Computed values

monoclinic O2Zr in P2_1/c, monoclinic, V_O-H_i, charge -2, spin 1/2, on the O site with 4 Zr at a mean 2.21 Å, about C1 symmetry, nucleus: Zr with 6 O at 2.11 to 2.29 Å, with the most spin / HSE06 (remark: hardly checked against measurements for such a metal; much of the isotropic part may be the PAW potential's error; the isotropic part is numerically unsure by about 3 MHz; the orbital term is left out, and may be large; the isotropic part lacks core polarization) / a_iso(⁹¹Zr) 29.6 MHz
ordered Hf0.5Zr0.5O2 in Pc, monoclinic, N_O, polar orthorhombic phase, Hf and Zr in alternate (001) planes, charge 0, spin 1/2, on the O site with 2 Hf and 1 Zr at a mean 2.11 Å, about C1 symmetry, nucleus: Zr with 6 O at 2.04 to 2.29 Å and 1 N at 2.20 Å, 2.2 Å from the atom with the most spin / DD-PBE0 on HSE06 geometries (remark: this charge is never the stable one; the isotropic part is numerically unsure by about 3 MHz; the isotropic part lacks core polarization) / a_iso(⁹¹Zr) 9.96 MHz
monoclinic HfO2, Zr_Hf, charge -1, spin 1/2, about C1 symmetry, nucleus: Zr with 7 O at 2.11 to 2.30 Å, part of the defect and with the most spin / r²SCAN on HSE06 geometries (remark: hardly checked against measurements for such a metal; much of the isotropic part may be the PAW potential's error; the isotropic part is numerically unsure by about 3 MHz; the orbital term is left out, and may be large; the isotropic part lacks core polarization; in a test radical the isotropic part was over 25% off the all-electron value) / a_iso(⁹¹Zr) 68.1 MHz
O4SiZr in I4_1/amd, tetragonal, N_O, charge 0, spin 1/2, about Cs symmetry, nucleus: Zr with 7 O at 2.12 to 2.30 Å and 1 N at 2.19 Å, 2.19 Å from the atom with the most spin / PBEsol on HSE06 geometries (remark: the isotropic part is numerically unsure by about 3 MHz; the isotropic part lacks core polarization) / a_iso(⁹¹Zr) 11.9 MHz